Simulation summary

r2SCAN predicts that EuPd2As2 [I4/mmm] has a bulk modulus B of 98 GPa.
PBE predicts that rhombohedral Ni2O3 [#167] has a bulk modulus B of 215 GPa.